Simulation summary

r²SCAN predicts that CaMg8Ag4 (space group I4/mmm) has a 400–700 nm absorption cross section per volume of a sphere in water in the small-particle limit of 21 μm²/μm³ and a 700–1350 nm absorption cross section per volume of a sphere in water in the small-particle limit of 1.9 μm²/μm³.
r2SCAN shifted to the HSE06 gap predicts that MnZrSe3 (space group C2/m) has a long-wavelength refractive index of 3.11, a clamped-ion dielectric permittivity ε(∞) of 9.68, a refractive index at 589 nm of 3.77, a double refraction at long wavelengths of 0.049, a birefringence at a wavelength of 589 nm of 0.447 and a threshold energy for direct absorption of 1 per micrometer of 1.68 eV.
r²SCAN gives the Sr-Pd-Pt-In compound SrPdPtIn2 (space group P4/nmm, No. 129) a n(Pd 4d) per atom summed over filled states of 9.4, an occupied Pd 4d band centre relative to EF of -2.96 eV, a n(Pt 5d) per atom summed over filled states of 9.2, an occupied Pt 5d band centre relative to EF of -3.12 eV, a n(In 5s) per atom summed over filled states of 1.3 and an occupied In 5s band centre relative to EF of -5.73 eV.
r²SCAN predicts that SrRhV2O8 (space group P-3m1) has an ε1 at 633 nm of 4.6 and an imaginary part of the dielectric function at 633 nm of 0.89.
r2SCAN+U predicts that the indium vanadium oxide InV3O8 (space group P1, No. 1) has a mean Bader effective charge QB of In of 2.04 e, a mean Bader effective charge QB of V of 2.25 e and a mean Bader effective charge QB of O of -1.10 e.
r²SCAN gives the Ba-Au-Ga-Al compound BaAu2GaAl (space group I-4m2, No. 119) a V/N of 23.2 Å³ per atom.
r2SCAN+rVV10 predicts that Y2S2BrCl (space group Pmm2, No. 25) has a V/N of 27.7 Å³ per atom.
r2SCAN+U+rVV10 shifted to the HSE06 gap predicts that UTiCl6 (space group C2/m) has a long-wavelength refractive index of 2.60, a clamped-ion dielectric permittivity ε(∞) of 6.74, a refractive index at 589 nm of 1.69, a double refraction at long wavelengths of 1.705, a birefringence at a wavelength of 589 nm of 1.295 and a threshold energy for direct absorption of 1 per micrometer of 0.96 eV.
r²SCAN gives the Pd-In-Ga compound Pd4InGa3 (space group R3, No. 146) a 400–700 nm absorption cross section per volume of a sphere in water in the small-particle limit of 15 μm²/μm³ and a 700–1350 nm absorption cross section per volume of a sphere in water in the small-particle limit of 5.7 μm²/μm³.
r2SCAN+rVV10 gives the 121Sb Mössbauer spectrum of CaSnSb (space group P4/nmm) an isomer shift at Sb nuclei (InSb standard) of 0.62 mm/s, an antimony nuclear quadrupole coupling e²Qq of -11.64 mm/s, an electric field gradient Vzz at Sb of 26.6 ×10²¹ V/m² and an EFG asymmetry parameter η at the Sb site of 0.00.
r2SCAN+rVV10 predicts that Y2GeAt2 (space group R-3m) has an electric field gradient Vzz at At of 10.3 ×10²¹ V/m² and an EFG asymmetry parameter η at the At site of 0.00.
r²SCAN predicts that CaNi4Sn12 (space group Im-3) has a V/N of 22.8 Å³ per atom.
r2SCAN+rVV10 shifted to the HSE06 gap gives the niobium fluoride Nb2F13 (space group P-1, No. 2) a refractive index at 589 nm for light polarized at 31° to a of 1.56, a refractive index for 589 nm light polarised at an angle of 50° to the b-axis of 1.63 and an index of refraction at 589 nm for light polarized 31° from the c-axis of 1.92.
r2SCAN+rVV10 gives the nickel vanadium selenide NiV2Se4 (space group P-3m1, No. 164) a modulus of rigidity (G) of 24.6 GPa, an elastic modulus (E) of 63.1 GPa, a lateral contraction ratio ν of 0.28, a density of 5.96 g/cm³, a bulk modulus under hydrostatic loading of 45.7 GPa and a universal elastic anisotropy index of 0.36.
r²SCAN gives Sm3NS3 (space group Pnma, No. 62) an average QTAIM atomic volume of Sm of 17.8 Å3, an average QTAIM atomic volume of N of 15.9 Å3 and an average QTAIM atomic volume of S of 29.0 Å3.
r2SCAN+rVV10 gives Cs2TlLaO4 (space group I-4) a m*_DOS (electrons) of 0.63 m₀, an effective density of states in the conduction band at 300 K of 1.3e+19 cm^-3, an energy offset of the second conduction band from the first of 2.50 eV, a hole effective mass of 3.0 m₀, a density of states effective mass of holes of 5.7 m₀ and a 300 K effective density of valence-band states NV of 3.4e+20 cm^-3.